Relaxed structures from a DFT study of Y on Pt's site at the 1/2⟨110⟩ 60° dislocation in Pt (Fm-3m)

They can include metastable forms and reference structures, such as a clean host or a free molecule. Learned potentials proposed many of the starting structures, and made any amorphous part.

The defect in the dipole's cell (Pt629Y), relaxed in PBEsol with the first 423 atoms held:
630
Lattice="42.2779 0 -0.6929 1.1936 27.1104 0.6847 0 0 8.3149" pbc="T T T"
Pt 40.86 10.074 -0.264
Pt 42.398 12.442 -0.335
Pt 39.259 14.587 -0.259
Pt 14.929 1.365 -0.198
Pt 28.166 5.28 -0.194
Pt 23.306 5.441 -0.23
Pt 25.012 7.633 -0.173
Pt 39.349 7.726 -0.17
Pt 36.134 9.88 -0.16
Pt 37.696 12.225 -0.211
Pt 41.211 3.319 -0.053
Pt 33.006 5.25 -0.098
Pt 37.839 5.403 -0.083
Pt 29.799 7.508 -0.136
Pt 34.577 7.553 -0.115
Pt 31.403 9.778 -0.118
Pt 26.667 9.852 -0.117
Pt 39.685 1.034 0.012
Pt 36.293 3.096 -0.031
Pt 6.497 8.136 0.16
Pt 3.283 10.302 0.276
Pt 1.832 7.935 0.397
Pt 3.902 3.552 0.641
Pt 0.425 5.613 0.55
Pt 2.385 1.282 0.67
Pt 5.384 5.79 0.67
Pt 7.409 1.505 0.841
Pt 42.799 23.824 0.782
Pt 39.347 25.862 0.753
Pt 41.306 21.53 0.872
Pt 39.896 19.208 1.022
Pt 17.409 1.259 1.143
Pt 40.049 12.33 1.115
Pt 41.607 14.702 1.062
Pt 12.444 1.446 1.191
Pt 19.124 3.394 1.151
Pt 9.064 3.68 1.159
Pt 30.59 5.237 1.244
Pt 25.738 5.352 1.16
Pt 20.866 5.542 1.173
Pt 15.929 5.752 1.247
Pt 27.405 7.556 1.227
Pt 22.625 7.728 1.214
Pt 41.734 7.829 1.162
Pt 38.498 9.97 1.181
Pt 35.341 12.139 1.224
Pt 14.135 3.605 1.255
Pt 35.419 5.313 1.308
Pt 40.266 5.507 1.277
Pt 10.762 5.854 1.346
Pt 32.19 7.507 1.269
Pt 36.963 7.631 1.253
Pt 17.899 7.949 1.26
Pt 13.284 8.148 1.343
Pt 29.034 9.793 1.27
Pt 33.769 9.811 1.255
Pt 24.306 9.941 1.27
Pt 19.616 10.17 1.302
Pt 37.2 0.908 1.405
Pt 42.171 1.156 1.377
Pt 38.747 3.204 1.353
Pt 8.763 8.133 1.436
Pt 14.958 10.408 1.369
Pt 21.236 12.392 1.36
Pt 16.558 12.638 1.411
Pt 2.049 26.11 1.411
Pt 7.009 26.345 1.436
Pt 10.299 10.499 1.458
Pt 11.866 12.784 1.473
Pt 18.149 14.861 1.467
Pt 13.451 15.044 1.499
Pt 8.742 15.061 1.545
Pt 15.062 17.283 1.539
Pt 10.327 17.362 1.539
Pt 7.154 19.589 1.536
Pt 3.893 21.74 1.505
Pt 8.726 21.892 1.52
Pt 5.439 24.047 1.453
Pt 5.625 10.413 1.583
Pt 7.17 12.741 1.56
Pt 4.032 14.919 1.631
Pt 5.595 17.263 1.58
Pt 2.381 19.417 1.591
Pt 16.719 19.502 1.596
Pt 11.931 19.631 1.558
Pt 13.566 21.857 1.617
Pt 10.327 24.161 1.561
Pt 4.186 8.041 1.68
Pt 0.937 10.184 1.742
Pt 2.468 12.557 1.679
Pt 0.869 17.07 1.684
Pt 15.229 24.049 1.711
Pt 11.971 26.372 1.709
Pt 16.908 26.219 1.792
Pt 2.878 5.714 1.933
Pt 1.406 3.435 2.005
Pt 4.893 1.414 2.082
Pt 41.839 25.987 2.124
Pt 6.46 3.672 2.175
Pt 40.326 23.708 2.189
Pt 42.273 19.314 2.337
Pt 42.398 12.442 2.437
Pt 40.791 16.959 2.449
Pt 9.943 1.492 2.474
Pt 23.306 5.441 2.541
Pt 40.859 10.074 2.507
Pt 39.259 14.587 2.513
Pt 14.929 1.365 2.573
Pt 16.637 3.508 2.587
Pt 28.166 5.28 2.577
Pt 18.411 5.65 2.59
Pt 8.079 5.824 2.644
Pt 29.799 7.508 2.636
Pt 25.012 7.633 2.599
Pt 39.349 7.726 2.602
Pt 20.252 7.835 2.617
Pt 36.134 9.88 2.612
Pt 37.696 12.225 2.561
Pt 36.293 3.096 2.741
Pt 41.211 3.319 2.719
Pt 11.615 3.668 2.662
Pt 33.006 5.25 2.674
Pt 37.839 5.403 2.688
Pt 13.394 5.828 2.683
Pt 34.577 7.553 2.657
Pt 15.576 8.061 2.684
Pt 31.403 9.778 2.654
Pt 26.667 9.852 2.654
Pt 21.955 10.049 2.667
Pt 17.285 10.295 2.717
Pt 39.685 1.034 2.783
Pt 11.017 8.177 2.773
Pt 12.629 10.482 2.798
Pt 18.898 12.518 2.77
Pt 14.214 12.732 2.826
Pt 2.986 23.939 2.84
Pt 4.534 26.236 2.789
Pt 6.497 8.136 2.932
Pt 7.97 10.47 2.898
Pt 9.519 12.784 2.899
Pt 15.803 14.967 2.87
Pt 11.096 15.078 2.904
Pt 17.423 17.193 2.923
Pt 7.96 17.331 2.938
Pt 12.695 17.344 2.923
Pt 4.767 19.512 2.939
Pt 9.541 19.634 2.925
Pt 1.466 21.637 2.916
Pt 6.312 21.83 2.886
Pt 11.142 21.902 2.95
Pt 7.883 24.131 2.87
Pt 9.486 26.403 2.935
Pt 3.283 10.302 3.048
Pt 4.817 12.664 3.001
Pt 6.387 15.004 2.968
Pt 3.231 17.173 3.01
Pt 14.325 19.58 2.967
Pt 15.994 21.783 3.035
Pt 12.779 24.121 3.044
Pt 1.679 14.814 3.077
Pt 17.681 23.958 3.103
Pt 1.832 7.935 3.169
Pt 14.443 26.308 3.173
Pt 0.425 5.613 3.322
Pt 2.385 1.282 3.441
Pt 3.902 3.552 3.412
Pt 5.385 5.79 3.442
Pt 39.347 25.862 3.524
Pt 7.409 1.505 3.613
Pt 41.306 21.53 3.643
Pt 42.799 23.824 3.553
Pt 41.607 14.702 3.833
Pt 39.896 19.208 3.794
Pt 17.409 1.259 3.915
Pt 19.124 3.394 3.923
Pt 9.064 3.68 3.931
Pt 25.738 5.352 3.931
Pt 20.866 5.543 3.944
Pt 41.734 7.829 3.933
Pt 40.049 12.33 3.886
Pt 12.444 1.446 3.963
Pt 14.135 3.605 4.027
Pt 30.59 5.237 4.016
Pt 40.266 5.507 4.048
Pt 15.929 5.752 4.018
Pt 32.19 7.507 4.04
Pt 27.405 7.556 3.998
Pt 36.963 7.631 4.025
Pt 22.625 7.728 3.986
Pt 17.9 7.949 4.032
Pt 29.034 9.793 4.042
Pt 33.769 9.811 4.026
Pt 24.306 9.941 4.042
Pt 38.498 9.97 3.953
Pt 35.341 12.139 3.996
Pt 42.171 1.156 4.149
Pt 38.747 3.204 4.125
Pt 35.419 5.313 4.079
Pt 10.763 5.854 4.118
Pt 13.284 8.148 4.114
Pt 19.616 10.17 4.074
Pt 14.958 10.408 4.14
Pt 21.236 12.392 4.132
Pt 37.2 0.908 4.177
Pt 8.763 8.133 4.208
Pt 10.299 10.499 4.23
Pt 16.558 12.638 4.183
Pt 11.866 12.784 4.245
Pt 18.149 14.861 4.239
Pt 5.439 24.047 4.225
Pt 2.049 26.11 4.182
Pt 7.009 26.345 4.208
Pt 7.17 12.741 4.331
Pt 13.451 15.044 4.271
Pt 8.742 15.061 4.316
Pt 15.062 17.283 4.311
Pt 10.327 17.362 4.311
Pt 7.153 19.589 4.308
Pt 11.931 19.631 4.33
Pt 3.893 21.74 4.277
Pt 8.726 21.892 4.292
Pt 10.327 24.161 4.332
Pt 5.625 10.413 4.355
Pt 2.468 12.557 4.45
Pt 4.032 14.919 4.403
Pt 5.595 17.263 4.352
Pt 2.381 19.417 4.362
Pt 16.719 19.502 4.367
Pt 13.566 21.857 4.389
Pt 4.186 8.041 4.452
Pt 0.937 10.184 4.514
Pt 0.869 17.07 4.456
Pt 15.229 24.049 4.482
Pt 11.971 26.372 4.48
Pt 16.908 26.219 4.564
Pt 2.878 5.714 4.705
Pt 1.406 3.435 4.777
Pt 4.894 1.414 4.854
Pt 6.46 3.672 4.947
Pt 41.839 25.987 4.895
Pt 40.325 23.708 4.96
Pt 42.273 19.314 5.109
Pt 9.943 1.492 5.246
Pt 42.398 12.442 5.208
Pt 40.791 16.959 5.22
Pt 14.929 1.365 5.345
Pt 28.166 5.28 5.349
Pt 23.306 5.441 5.313
Pt 40.859 10.074 5.279
Pt 37.696 12.225 5.332
Pt 39.259 14.587 5.284
Pt 16.638 3.508 5.359
Pt 11.615 3.668 5.433
Pt 33.006 5.25 5.445
Pt 18.412 5.65 5.362
Pt 8.079 5.824 5.416
Pt 29.799 7.508 5.408
Pt 25.012 7.633 5.37
Pt 34.577 7.553 5.428
Pt 39.349 7.726 5.373
Pt 20.252 7.835 5.389
Pt 31.403 9.778 5.425
Pt 26.667 9.852 5.426
Pt 36.134 9.88 5.384
Pt 21.955 10.049 5.439
Pt 36.293 3.096 5.513
Pt 41.211 3.319 5.491
Pt 37.839 5.403 5.46
Pt 13.394 5.828 5.455
Pt 15.576 8.061 5.456
Pt 11.017 8.177 5.545
Pt 17.285 10.295 5.489
Pt 18.898 12.518 5.542
Pt 39.685 1.034 5.555
Pt 12.629 10.482 5.569
Pt 14.214 12.732 5.597
Pt 15.803 14.967 5.641
Pt 2.986 23.939 5.612
Pt 7.883 24.131 5.642
Pt 4.534 26.236 5.56
Pt 6.497 8.136 5.703
Pt 7.97 10.47 5.67
Pt 9.519 12.784 5.67
Pt 6.387 15.004 5.739
Pt 11.096 15.078 5.675
Pt 17.423 17.193 5.695
Pt 7.96 17.331 5.71
Pt 12.695 17.344 5.695
Pt 4.767 19.512 5.711
Pt 9.541 19.634 5.697
Pt 14.325 19.58 5.739
Pt 1.465 21.637 5.688
Pt 6.312 21.83 5.658
Pt 11.142 21.902 5.722
Pt 9.486 26.403 5.706
Pt 3.283 10.302 5.819
Pt 4.817 12.664 5.772
Pt 1.679 14.814 5.848
Pt 3.231 17.173 5.782
Pt 15.994 21.783 5.807
Pt 12.779 24.121 5.815
Pt 1.832 7.935 5.94
Pt 17.68 23.958 5.875
Pt 14.443 26.308 5.944
Pt 0.425 5.613 6.093
Pt 2.385 1.282 6.213
Pt 3.902 3.552 6.184
Pt 5.385 5.79 6.213
Pt 42.799 23.824 6.325
Pt 39.347 25.862 6.296
Pt 7.409 1.505 6.384
Pt 41.306 21.53 6.415
Pt 41.607 14.702 6.605
Pt 39.896 19.208 6.565
Pt 17.409 1.259 6.687
Pt 12.444 1.446 6.735
Pt 19.124 3.394 6.695
Pt 9.064 3.68 6.702
Pt 25.738 5.352 6.703
Pt 20.866 5.543 6.716
Pt 41.734 7.829 6.705
Pt 38.498 9.97 6.725
Pt 40.049 12.33 6.658
Pt 14.135 3.605 6.798
Pt 30.59 5.237 6.788
Pt 40.266 5.507 6.82
Pt 15.929 5.752 6.79
Pt 32.19 7.507 6.812
Pt 27.405 7.556 6.77
Pt 36.963 7.631 6.797
Pt 22.625 7.728 6.758
Pt 17.9 7.949 6.803
Pt 29.034 9.793 6.814
Pt 33.769 9.811 6.798
Pt 24.306 9.941 6.814
Pt 19.616 10.17 6.846
Pt 35.341 12.139 6.768
Pt 37.2 0.908 6.948
Pt 42.171 1.156 6.921
Pt 38.747 3.204 6.897
Pt 35.419 5.313 6.851
Pt 10.762 5.854 6.889
Pt 13.284 8.148 6.886
Pt 14.958 10.408 6.912
Pt 21.236 12.392 6.904
Pt 8.763 8.133 6.98
Pt 10.299 10.499 7.002
Pt 16.558 12.638 6.954
Pt 11.866 12.784 7.017
Pt 18.149 14.861 7.011
Pt 13.451 15.044 7.042
Pt 3.893 21.74 7.048
Pt 5.439 24.047 6.996
Pt 2.049 26.11 6.954
Pt 7.009 26.345 6.979
Pt 5.625 10.413 7.126
Pt 7.17 12.741 7.103
Pt 8.742 15.061 7.088
Pt 5.595 17.263 7.123
Pt 15.062 17.283 7.083
Pt 10.327 17.362 7.083
Pt 2.381 19.417 7.134
Pt 16.719 19.502 7.139
Pt 7.153 19.589 7.08
Pt 11.931 19.631 7.101
Pt 8.726 21.892 7.063
Pt 10.327 24.161 7.104
Pt 4.186 8.041 7.224
Pt 2.468 12.557 7.222
Pt 4.032 14.919 7.174
Pt 0.869 17.07 7.227
Pt 13.566 21.857 7.16
Pt 0.937 10.184 7.286
Pt 15.229 24.049 7.254
Pt 16.908 26.219 7.336
Pt 11.971 26.372 7.252
Pt 1.406 3.435 7.549
Pt 2.878 5.714 7.477
Pt 4.893 1.414 7.625
Pt 6.46 3.672 7.718
Pt 40.325 23.708 7.732
Pt 41.839 25.987 7.667
Pt 42.273 19.314 7.88
Pt 9.943 1.492 8.018
Pt 40.791 16.959 7.992
Pt 16.637 3.508 8.131
Pt 18.411 5.65 8.134
Pt 11.615 3.668 8.205
Pt 8.079 5.824 8.187
Pt 13.393 5.828 8.227
Pt 20.252 7.835 8.16
Pt 15.576 8.061 8.227
Pt 21.955 10.049 8.211
Pt 11.017 8.177 8.317
Pt 17.285 10.295 8.261
Pt 12.629 10.482 8.341
Pt 18.898 12.518 8.314
Pt 4.533 26.236 8.332
Pt 7.97 10.47 8.442
Pt 14.214 12.732 8.369
Pt 9.519 12.784 8.442
Pt 15.803 14.967 8.413
Pt 11.096 15.078 8.447
Pt 6.312 21.83 8.429
Pt 2.986 23.939 8.384
Pt 7.883 24.131 8.414
Pt 4.817 12.664 8.544
Pt 6.387 15.004 8.511
Pt 17.423 17.193 8.467
Pt 7.96 17.331 8.482
Pt 12.695 17.344 8.467
Pt 4.767 19.512 8.483
Pt 9.541 19.634 8.468
Pt 14.325 19.58 8.511
Pt 1.465 21.637 8.46
Pt 11.142 21.902 8.493
Pt 9.485 26.403 8.478
Pt 1.679 14.814 8.62
Pt 3.231 17.173 8.554
Pt 15.994 21.783 8.578
Pt 17.68 23.958 8.647
Pt 12.779 24.121 8.587
Pt 14.443 26.308 8.716
Pt 24.83 0.926 -0.364
Pt 29.775 0.768 -0.266
Pt 19.886 1.141 -0.296
Pt 26.509 3.087 -0.279
Pt 31.406 2.987 -0.131
Pt 28.278 12.082 -0.079
Pt 32.99 12.082 -0.125
Pt 29.872 14.331 -0.059
Pt 34.56 14.407 -0.14
Pt 34.734 0.811 -0.007
Pt 23.574 12.269 -0.046
Pt 25.16 14.486 0.008
Pt 31.425 16.649 -0.041
Pt 26.755 16.688 0.047
Pt 32.932 19.017 -0.019
Pt 20.489 14.739 0.06
Pt 22.107 16.964 0.118
Pt 28.39 18.866 0.129
Pt 31.202 21.306 0.119
Pt 23.82 19.195 0.159
Pt 19.1 19.406 0.205
Pt 25.807 21.396 0.174
Pt 20.862 21.596 0.244
Pt 27.611 23.538 0.182
Pt 29.312 25.686 0.249
Pt 32.733 23.496 0.32
Pt 22.615 23.747 0.265
Pt 24.333 25.885 0.278
Pt 19.375 26.114 0.373
Pt 34.346 25.662 0.601
Pt 36.369 21.35 0.768
Pt 37.84 23.596 0.784
Pt 27.294 0.821 1.038
Pt 22.353 1.028 1.046
Pt 24.051 3.182 1.094
Pt 38.443 16.842 1.142
Pt 28.955 3.011 1.16
Pt 36.91 14.482 1.191
Pt 32.24 0.74 1.273
Pt 33.847 3.014 1.328
Pt 30.639 12.05 1.287
Pt 25.92 12.16 1.323
Pt 32.217 14.357 1.289
Pt 33.754 16.681 1.292
Pt 35.212 19.011 1.252
Pt 27.511 14.371 1.365
Pt 22.826 14.616 1.422
Pt 29.113 16.574 1.406
Pt 30.675 18.968 1.411
Pt 24.435 16.841 1.474
Pt 19.77 17.081 1.524
Pt 26.123 19.069 1.515
Pt 28.252 21.257 1.527
Pt 30.082 23.431 1.534
Pt 21.461 19.297 1.574
Pt 33.721 21.325 1.633
Pt 23.271 21.487 1.604
Pt 25.085 23.633 1.603
Pt 26.789 25.799 1.648
Pt 18.417 21.693 1.65
Pt 20.132 23.857 1.691
Pt 21.845 25.996 1.711
Pt 31.776 25.632 1.757
Pt 35.281 23.481 2.038
Pt 36.832 25.734 2.114
Pt 38.862 21.426 2.261
Pt 24.811 0.941 2.411
Pt 29.751 0.749 2.505
Pt 19.884 1.141 2.477
Pt 26.509 3.087 2.492
Pt 21.591 3.283 2.5
Pt 37.538 19.097 2.499
Pt 31.399 2.976 2.639
Pt 32.991 12.082 2.647
Pt 34.56 14.407 2.632
Pt 36.099 16.735 2.608
Pt 28.276 12.075 2.694
Pt 23.574 12.272 2.726
Pt 29.877 14.308 2.717
Pt 31.438 16.642 2.73
Pt 34.711 0.796 2.759
Pt 25.164 14.492 2.78
Pt 20.489 14.739 2.832
Pt 26.765 16.702 2.82
Pt 32.929 19.031 2.761
Pt 22.107 16.963 2.89
Pt 28.421 18.931 2.854
Pt 23.804 19.187 2.933
Pt 30.858 21.268 2.874
Pt 25.714 21.381 2.946
Pt 27.555 23.514 2.948
Pt 19.094 19.401 2.978
Pt 20.825 21.591 3.02
Pt 22.589 23.742 3.038
Pt 29.266 25.66 3.023
Pt 32.62 23.417 3.082
Pt 24.311 25.881 3.05
Pt 19.372 26.113 3.145
Pt 34.29 25.625 3.366
Pt 36.39 21.347 3.537
Pt 37.843 23.598 3.549
Pt 27.289 0.823 3.809
Pt 22.354 1.027 3.822
Pt 28.953 3.011 3.93
Pt 24.051 3.181 3.868
Pt 38.443 16.843 3.914
Pt 32.238 0.735 4.04
Pt 36.91 14.481 3.962
Pt 35.218 19.006 4.021
Pt 33.845 3.012 4.094
Pt 30.639 12.05 4.062
Pt 25.92 12.162 4.095
Pt 27.512 14.376 4.134
Pt 32.218 14.357 4.063
Pt 29.113 16.584 4.144
Pt 33.754 16.684 4.067
Pt 22.826 14.617 4.193
Pt 24.435 16.841 4.246
Pt 30.676 18.958 4.207
Pt 19.77 17.082 4.297
Pt 26.122 19.069 4.28
Pt 21.461 19.297 4.35
Pt 28.221 21.252 4.282
Pt 30.062 23.416 4.344
Pt 33.772 21.33 4.371
Pt 23.264 21.486 4.37
Pt 18.416 21.694 4.427
Pt 25.077 23.631 4.379
Pt 26.78 25.803 4.392
Pt 20.133 23.856 4.468
Pt 31.767 25.622 4.523
Pt 21.846 25.996 4.484
Pt 35.319 23.494 4.797
Pt 36.85 25.743 4.879
Pt 38.861 21.425 5.036
Pt 24.828 0.924 5.187
Pt 19.886 1.141 5.249
Pt 29.766 0.762 5.274
Pt 26.508 3.087 5.264
Pt 21.592 3.284 5.272
Pt 37.538 19.098 5.273
Pt 31.404 2.983 5.407
Pt 32.991 12.082 5.419
Pt 34.56 14.407 5.404
Pt 36.1 16.734 5.38
Pt 34.739 0.814 5.527
Pt 28.278 12.082 5.466
Pt 23.574 12.27 5.497
Pt 29.872 14.331 5.49
Pt 31.426 16.645 5.505
Pt 32.933 19.026 5.528
Pt 25.162 14.488 5.552
Pt 20.488 14.739 5.603
Pt 26.755 16.691 5.594
Pt 28.4 18.871 5.578
Pt 31.2 21.31 5.622
Pt 22.107 16.964 5.661
Pt 23.821 19.196 5.708
Pt 25.794 21.396 5.721
Pt 27.59 23.538 5.72
Pt 19.1 19.407 5.752
Pt 20.861 21.597 5.797
Pt 22.614 23.747 5.812
Pt 29.297 25.681 5.792
Pt 24.331 25.883 5.825
Pt 32.753 23.498 5.852
Pt 19.375 26.114 5.918
Pt 34.366 25.667 6.134
Pt 36.373 21.349 6.313
Pt 37.846 23.596 6.324
Pt 27.303 0.826 6.58
Pt 22.36 1.029 6.591
Pt 24.054 3.18 6.639
Pt 28.958 3.016 6.702
Pt 36.911 14.481 6.734
Pt 38.443 16.842 6.685
Pt 32.282 0.775 6.815
Pt 30.638 12.055 6.832
Pt 32.217 14.362 6.834
Pt 33.753 16.684 6.837
Pt 35.217 19.007 6.794
Pt 33.854 3.022 6.868
Pt 25.921 12.16 6.866
Pt 27.513 14.38 6.907
Pt 29.103 16.617 6.933
Pt 22.823 14.612 6.965
Pt 24.429 16.837 7.018
Pt 30.651 18.997 6.967
Pt 19.771 17.083 7.068
Pt 26.149 19.075 7.052
Pt 21.474 19.303 7.119
Y 28.554 21.243 7.06
Pt 23.34 21.499 7.145
Pt 30.22 23.501 7.094
Pt 33.751 21.335 7.157
Pt 18.428 21.696 7.196
Pt 25.122 23.64 7.151
Pt 20.143 23.86 7.237
Pt 26.826 25.776 7.178
Pt 31.869 25.701 7.305
Pt 21.855 25.998 7.255
Pt 35.323 23.499 7.577
Pt 36.859 25.745 7.657
Pt 38.859 21.425 7.807
Pt 21.592 3.284 8.042
Pt 37.538 19.099 8.045
Pt 36.099 16.735 8.152
